Computed values

Within DFT-HSE06, orthorhombic MnTiBaSb2O in Pmmm, no. 47 (remark: doubtful: the cells may be in different spin or electronic states, so their differences needn't come from the stated change) is found to have a magnetic moment per atom of 0.5 μB/atom.